First-principles data

a single Rh adatom at a close-packed step of Cu(100)
functional: transition-state theory on RPBE with r2SCAN+rVV10's prefactor
remark: the same calculation in r2SCAN+rVV10 missed its lab check on barriers; the adatom is metastable, as it's lower once it enters or rearranges the surface
k_edge per path for hopping along the step foot (T = 25 °C): 190000 s⁻¹
k_edge per path for hopping along the step foot (T = 100 °C): 5.4e+06 s⁻¹
k_edge per path for hopping along the step foot (T = 250 °C): 2.5e+08 s⁻¹
k_edge per path for hopping along the step foot (T = 400 °C): 2.1e+09 s⁻¹